| formula | space group | system | theory | remark | result |
|---|---|---|---|---|---|
| magnesium monoxide (MgO) | - | Pt$_{\mathrm{Mg}}$, charge +2, atom: O with 1 Pt at 2.05 Å and 5 Mg at 2.14 to 2.23 Å, 2.0 Å from the defect | r²SCAN ΔSCF | such values missed their lab check | O 1s core-electron binding energy shift (ΔCEBE) relative to the pristine lattice 1.68 eV; initial-state O 1s binding-energy shift with respect to the pristine crystal 2.27 eV; final-state term of the O 1s CLS (referenced to the defect-free bulk) -0.59 eV |
| bare monoclinic ZrO2(-111) | - | O atom (in ClOS; bonded to S, and to Zr of the surface) of reacted SOCl2 (split into ClOS (on O and Zr) and Cl (on Zr)), coverage 0.75 per nm² | HSE06 ΔSCF on r²SCAN+rVV10 geometries | not checked against measurements; other products may be lower | O 1s binding energy shift relative to O bonded to S in gas-phase SOCl$_{2}$ -1.39 eV |
| a-GaZnO (Ga:Zn = 5:1) | - | O atom (neighbours Ga at 1.87 Å (which has 4 O), Ga at 1.89 Å (4 O), Ga at 2.03 Å (5 O), Zn at 2.49 Å (5 O)), sample 8, generated by quenching, no defect introduced | LAK ΔSCF on r²SCAN geometries | not checked against measurements; a learned potential made the glass | XPS chemical shift ΔE$_{b}$ of the O 1s level relative to its mean in the defect-free film 0.02 eV |
| α-cristobalite SiO$_{2}$(101) with 4.9 Q³ silanols/nm² | - | O atom (in C5H14OSbSiTe; bonded to C and Sb; accepting an H bond from O) of the adsorbed product of the step O-Sb(OEt)2* + Te(SiMe3)2 → O-Sb(OEt)(Te(SiMe3))* + SiMe3(OEt) (earlier: Sb(OEt)3 binds at O-H and loses OEt as EtOH), surface concentration Γ = 0.61 nm⁻² | PBEsol ΔSCF on r²SCAN+rVV10 geometries | not checked against measurements; the product may have lower forms; less sure, as electrons probably drifted into a level that the hole pulls down | core-level O 1s binding-energy shift (relative to O bonded to C and Sb in gaseous Sb(OEt)3) 0.19 eV |
| ordered Hf$_{0.5}$Zr$_{0.5}$O$_{2}$ | Pc | Ta$_{\mathrm{Hf}}$-V$_{\mathrm{Hf}}$ associate, polar orthorhombic phase, Hf and Zr in alternate (001) planes, charge -3, atom: O with 1 Ta at 1.97 Å and 2 Zr at 2.10 to 2.23 Å, 2.0 Å from the defect | HSE06 ΔSCF on r²SCAN geometries | such values missed their lab check | O 1s BE shift referenced to the same crystallographic site in the pristine host -0.87 eV; O 1s binding energy minus its site-averaged value in the defect-free lattice -0.63 eV |
| corundum (aluminium oxide) | - | Ca$_{\mathrm{Al}}$-Si$_{\mathrm{Al}}$ associate, charge 0, atom: O with 1 Si at 1.83 Å, 2 Al at 1.84 to 1.90 Å and 1 Ca at 2.33 Å, 1.8 Å from the defect | HSE06 ΔSCF on r²SCAN geometries | such values missed their lab check | O 1s core-electron binding energy shift (ΔCEBE) relative to the pristine lattice -0.04 eV |
| amorphous Al2O3 on bixbyite In2O3(001) | - | O atom (bonded to 1 H at 0.98 Å, 1 Fe at 2.18 Å and 2 In at 2.32 to 2.37 Å; bonded to the added H and Fe; 4.5 Å into the bixbyite In2O3 from the interface) at Fe on In's site with added H (charge +1; spin moment 5 μB; 3.8 Å into the bixbyite In2O3 from the interface) in a stack | r²SCAN ΔSCF on HSE06 geometries | atoms' shifts narrowly missed their lab check; one small model of the interface; the mean of any spin-split line | core-level O 1s binding-energy shift (relative to the mean line inside the bixbyite In2O3 without the defect) 1.91 eV |
| amorphous 2:1:3 indium-gallium-zinc oxide | - | O atom (neighbours Zn at 1.95 Å (which has 4 O), Zn at 1.99 Å (4 O), Zn at 2.05 Å (4 O), Ga at 2.14 Å (4 O); 2.55 Å from the defect) at an O vacancy holding one H (charge +1; as H on metal; the missing O was bonded to 2 In, 1 Ga and 1 Zn; nearest metals Ga at 1.7 Å, In at 2.2 Å, In at 2.5 Å, Zn at 2.5 Å and Ga at 3.2 Å) | LAK ΔSCF on r²SCAN geometries | not checked against measurements; a learned potential made the glass; without the cell's charged background, about 0.2 eV higher per unit of positive charge | XPS chemical shift ΔE$_{b}$ of the O 1s level relative to its mean in the defect-free film 0.08 eV |
| a-InZnO (In:Zn = 2:1) | - | O atom (of a hydroxyl; neighbours In at 2.17 Å (which has 6 O), In at 2.20 Å (6 O); H at 0.972 Å; 0.97 Å from the defect) at interstitial H (charge -1; as a hydroxyl; nearest metals In at 2.4 Å, In at 2.6 Å, Zn at 2.7 Å, Zn at 2.7 Å and In at 2.8 Å) | r²SCAN ΔSCF | a learned potential made the glass; it may ionize in a larger cell; metals trap two of the electrons, and in HSE06 such forms are almost never as stable as charge +1; without the cell's charged background, about 0.2 eV higher per unit of positive charge | XPS chemical shift ΔE$_{b}$ of the O 1s level relative to its mean in the defect-free film 1.32 eV |
| amorphous HfO$_{2}$ on single-layer WSe$_{2}$ | - | O atom (bonded to 3 Hf at 2.03 to 2.18 Å; 2.7 Å from the defect's centre; 6.3 Å into the amorphous HfO2 from the other interface) at interstitial H (charge -1; 6.6 Å into the amorphous HfO2 from the interface) in a stack | r²SCAN ΔSCF on HSE06+D3(BJ) geometries | atoms' shifts narrowly missed their lab check; one small model of the interface; includes a wider rearrangement of the stack | core-level shift (CLS) of O 1s from its mean binding energy inside the pristine (defect-free) amorphous HfO$_{2}$ -0.10 eV |
| bare Ir(111) | - | O atom (in CO; bonded to C) of the adsorbed product of the step Ni(CO)4 → Ni(CO)3* + CO*, coverage 0.98 per nm² | PBEsol ΔSCF on r²SCAN+rVV10 geometries | not checked against measurements; the product may have lower forms | BE(O 1s) + Φ(adsorbate-free surface) − BE(O 1s, O bonded to C in Ni(CO)$_{4}$ gas) -2.55 eV |
| a-InGaO (In:Ga = 1:1) | - | O atom (neighbours Ga at 1.88 Å (which has 4 O), In at 2.08 Å (4 O), In at 2.13 Å (4 O); 2.35 Å from the defect) at an O vacancy (charge 0; the missing O was bonded to 3 In and 1 Ga; nearest metals In at 1.6 Å, In at 2.0 Å, Ga at 2.4 Å, In at 2.4 Å and In at 3.7 Å) | r²SCAN ΔSCF | not checked against measurements; a learned potential made the glass | XPS chemical shift ΔE$_{b}$ of the O 1s level relative to its mean in the defect-free film -0.10 eV |
| HfO2/SiO2 on Si0.75Ge0.25(001) strained to Si | - | added O atom (bonded to 1 H at 0.96 Å and 1 Si at 1.63 Å with an angle of 117°; 0.9 Å into the amorphous SiO2 from the Si0.75Ge0.25/SiO2 interface at the channel's lower face) at a Si dangling bond (backed by two Ge and one O) with added OH (charge 0; 0.4 Å into the amorphous SiO2 from the Si0.75Ge0.25/SiO2 interface at the channel's lower face) in a stack | r²SCAN ΔSCF on HSE06 geometries | atoms' shifts narrowly missed their lab check; one small model of the interface; the alloy is an ordered stand-in | O 1s core-electron binding energy (CEBE) minus its mean inside the amorphous SiO$_{2}$ on the channel's top face without the defect -0.42 eV |
| amorphous HfO$_{2}$ on an amorphous In$_{3}$GaZn$_{2}$O$_{8}$ substrate | - | O atom (bonded to 2 Hf at 2.00 to 2.06 Å and 1 Zn at 2.01 Å; 1.0 Å from the defect's centre; 0.9 Å into the amorphous HfO2 from the interface) at an O vacancy (charge +2; 0.1 Å into the amorphous HfO2 from the interface) in a stack | PBEsol ΔSCF on HSE06 geometries | atoms' shifts narrowly missed their lab check; one small model of the interface; includes a wider rearrangement of the stack; atoms move off their sites | core-level shift (CLS) of O 1s from its mean binding energy inside the pristine (defect-free) amorphous HfO$_{2}$ 0.81 eV; initial-state term of the O 1s XPS chemical shift, measured from the mean peak position within the amorphous HfO$_{2}$ layer of the model without the defect 0.84 eV; total minus initial-state O 1s BE shift, both measured from the mean line inside the amorphous HfO$_{2}$ with the defect absent -0.03 eV |
| tetragonal SrTiO3 | I4/mcm | Ir on Ti's site, charge -1, atom: O with 1 Ti at 1.88 Å, 1 Ir at 2.01 Å and 4 Sr at 2.68 to 2.85 Å, 2.0 Å from the defect | HSE06 ΔSCF on r²SCAN geometries | such values missed their lab check | O 1s BE shift referenced to the same crystallographic site in the pristine host 0.34 eV; O 1s binding energy minus its site-averaged value in the defect-free lattice 0.34 eV |
| orthorhombic Hf$_{0.5}$Zr$_{0.5}$O$_{2}$(100) film on an amorphous SiO$_{2}$ substrate | - | O atom (bonded to 2 Si at 1.62 to 1.63 Å with an angle of 143°; 5.2 Å from the defect's centre; 4.5 Å into the amorphous SiO2 from the other interface) at an O vacancy (charge 0; 4.6 Å into the amorphous SiO2 from the interface) in a stack | PBEsol ΔSCF on HSE06 geometries | atoms' shifts narrowly missed their lab check; one small model of the interface; the alloy is an ordered stand-in | O 1s chemical shift relative to the same atom in the absence of the defect -0.03 eV; O 1s chemical shift due to initial-state effects, relative to the same atom in the defect-free system -0.06 eV; core-hole screening contribution to the O 1s shift with respect to the same atom in the absence of the defect 0.03 eV |
| simulation model 2 of a non-crystalline SiO$_{2}$ layer over non-crystalline InGaZnO$_{4}$ | - | O atom (bonded to 1 Si at 1.60 Å and 1 In at 2.08 Å with an angle of 135°; 2.4 Å from the defect's centre; 0.7 Å into the amorphous SiO2 from the interface) at interstitial H (charge +1; 0.6 Å into the amorphous InGaZnO4 from the interface) in a stack | r²SCAN ΔSCF on HSE06 geometries | atoms' shifts narrowly missed their lab check; one small model of the interface; atoms move off their sites | O 1s chemical shift relative to the same atom in the absence of the defect 1.00 eV |
| monoclinic hafnium dioxide | - | Ba$_{\mathrm{Hf}}$-V$_{\mathrm{O}}$ associate, charge 0, on the O site with 3 Hf at 2.04 to 2.14 Å, atom: O with 2 Hf at 1.95 to 2.05 Å and 1 Ba at 2.38 Å, 2.4 Å from the defect | HSE06 ΔSCF on r²SCAN geometries | such values missed their lab check | O 1s BE shift referenced to the same crystallographic site in the pristine host -0.77 eV; O 1s binding energy minus its site-averaged value in the defect-free lattice -1.03 eV |
| nitrided GeO2 on Ge(001) | - | O atom (bonded to 1 P at 1.64 Å and 1 Ge at 1.75 Å with an angle of 120°; bonded to the added P; 5.2 Å into the amorphous GeO2 from the interface) at a Ge dangling bond (backed by three O) with P in place of the Ge (charge 0; 5.1 Å into the amorphous GeO2 from the interface) in a stack | r²SCAN ΔSCF on HSE06 geometries | atoms' shifts narrowly missed their lab check; one small model of the interface | O 1s chemical shift relative to the same atom in the absence of the defect 0.29 eV |
| amorphous 3:1:1 indium-gallium-zinc oxide | - | O atom (neighbours In at 2.04 Å (which has 6 O), In at 2.10 Å (5 O), In at 2.10 Å (6 O); 2.81 Å from the defect) at an O vacancy holding one H (charge +1; as H on metal; the missing O was bonded to 2 In, 1 Ga and 1 Zn; nearest metals Ga at 1.7 Å, In at 2.2 Å, In at 2.3 Å, Zn at 2.7 Å and Ga at 3.2 Å) | r²SCAN ΔSCF | not checked against measurements; a learned potential made the glass; includes a lasting rearrangement of the glass; without the cell's charged background, about 0.2 eV higher per unit of positive charge | XPS chemical shift ΔE$_{b}$ of the O 1s level relative to its mean in the defect-free film -0.67 eV |
| a-GaZnO (Ga:Zn = 1:1) | - | O atom (of a hydroxyl; neighbours Zn at 1.99 Å (which has 4 O), Zn at 2.03 Å (4 O), Zn at 2.10 Å (4 O); H at 1.007 Å; 1.01 Å from the defect) at interstitial H (charge -1; as a hydroxyl; nearest metals Zn at 2.4 Å, Zn at 2.4 Å, Zn at 2.5 Å, Zn at 2.6 Å and Ga at 2.7 Å) | HSE06 ΔSCF on r²SCAN geometries | a learned potential made the glass; metals trap two of the electrons; includes a lasting rearrangement of the glass; without the cell's charged background, about 0.2 eV higher per unit of positive charge | XPS chemical shift ΔE$_{b}$ of the O 1s level relative to its mean in the defect-free film 0.85 eV |
| amorphous ZrO$_{2}$ on an amorphous SiO$_{2}$ substrate | - | O atom (bonded to 3 Zr at 1.96 to 2.18 Å; 3.3 Å from the defect's centre; 1.6 Å into the amorphous ZrO2 from the interface) at an O vacancy (charge +2; 2.8 Å into the amorphous ZrO2 from the interface) in a stack | PBEsol ΔSCF on HSE06 geometries | atoms' shifts narrowly missed their lab check; one small model of the interface; includes a wider rearrangement of the stack; atoms move off their sites | O 1s chemical shift relative to the same atom in the absence of the defect 0.94 eV; O 1s chemical shift due to initial-state effects, relative to the same atom in the defect-free system 0.88 eV; core-hole screening contribution to the O 1s shift with respect to the same atom in the absence of the defect 0.06 eV |
| Si$_{4}$O$_{5}$N$_{2}$/Si(001) | - | O atom (bonded to 2 Si at 1.60 to 1.61 Å with an angle of 142°; 3.5 Å from the defect's centre; 4.2 Å into the amorphous Si4O5N2 from the other interface) at an N dangling bond (backed by two Si) with O in place of the N (charge 0; 3.6 Å into the amorphous Si4O5N2 from the interface) in a stack | HSE06 ΔSCF | atoms' shifts narrowly missed their lab check; one small model of the interface | O 1s chemical shift relative to the same atom in the absence of the defect -0.13 eV |
| nitrogen-containing SiO$_{2}$ on the ±(0001) surfaces of 4H-SiC | - | O atom (bonded to 1 C at 1.43 Å and 1 Si at 1.62 Å with an angle of 137°; 2.6 Å from the defect's centre; 0.6 Å into the amorphous SiO2 from the interface at the C face (000-1) of 4H-SiC) at interstitial H (charge +1; 0.1 Å into the amorphous SiO2 from the interface at the C face (000-1) of 4H-SiC) in a stack | r²SCAN ΔSCF on HSE06 geometries | atoms' shifts narrowly missed their lab check; one small model of the interface | O 1s chemical shift relative to the same atom in the absence of the defect 0.58 eV |